Simulation summary

The (11-20) surface of MgIn6Sn2 (P-3m1) (10.3 Å film) was studied in hybrid DFT (HSE06) (remark: doubtful: it includes the strain energy of another functional's geometry), where its surface energy equals 0.34 J/m^2.